1. CsKAuCl (R3m): r²SCAN+D4 mean electronic relative permittivity 3.070, long-wavelength refractive index (mean over directions) 1.752, birefringence (extraordinary less ordinary index) -0.056
2. HfTiRuPtSb₂ (Cc), uniaxial strain ∥ [010]: +2.4%: DFT-PBEsol (remark: doubtful) mean electronic relative permittivity 18.64, long-wavelength refractive index (mean over directions) 4.318
3. Rb₃BAs₂ (C2/c): HLE16 mean electronic relative permittivity 3.571, long-wavelength refractive index (mean over directions) 1.890
4. MgZnGeO₄ (Imma): r²SCAN+D3(BJ)-ATM mean electronic relative permittivity 3.632, long-wavelength refractive index (mean over directions) 1.906
5. CaTlSeBr (R3m): DFT-r2SCAN mean electronic relative permittivity 4.875, long-wavelength refractive index (mean over directions) 2.208
6. ordered Cs₀.₂₅Rb₀.₅K₀.₂₅I (Cmmm): DFT-PBEsol mean electronic relative permittivity 2.900, long-wavelength refractive index (mean over directions) 1.703
7. Na₂YAgIBr₅ (P1): DFT-PBEsol mean electronic relative permittivity 3.485, long-wavelength refractive index (mean over directions) 1.867
8. CdSiAsP (I2₁2₁2₁), at the lattice parameters of ZnSiAsP: SOGGA (remark: doubtful) mean electronic relative permittivity 11.95, long-wavelength refractive index (mean over directions) 3.456
9. MgCd4SeTe4 (Imm2): DFT-PBEsol (remark: doubtful) mean electronic relative permittivity 8.047, long-wavelength refractive index (mean over directions) 2.837
10. MgIn₂O₄ (P2₁/m): DFT-r2SCAN mean electronic relative permittivity 3.806, long-wavelength refractive index (mean over directions) 1.951
11. AgAlO2 (Pna21), -1.2% biaxial strain in the (001) plane: DFT-PBEsol (remark: doubtful) mean electronic relative permittivity 4.539, long-wavelength refractive index (mean over directions) 2.131
12. RbTe (Pbam): DFT-PBEsol (remark: doubtful) mean electronic relative permittivity 6.856, long-wavelength refractive index (mean over directions) 2.618
13. ordered Na₀.₅Rb₀.₅BiSe₂ (C2), at the lattice parameters of NaRbBi₂S₄: DFT-r2SCAN (remark: doubtful) mean electronic relative permittivity 8.083, long-wavelength refractive index (mean over directions) 2.843
14. Ca₂SnTe₃ (P-3m1): DFT-PBEsol (remark: doubtful) mean electronic relative permittivity 10.36, long-wavelength refractive index (mean over directions) 3.219
15. ScGaZnO4 (R3m), +1.5% biaxial strain in the (0001) plane: r²SCAN+D3(BJ)-ATM mean electronic relative permittivity 4.066, long-wavelength refractive index (mean over directions) 2.016, birefringence (extraordinary less ordinary index) -0.035
16. BeCd2Se3 (Cc): DFT-PBEsol (remark: doubtful) mean electronic relative permittivity 7.283, long-wavelength refractive index (mean over directions) 2.699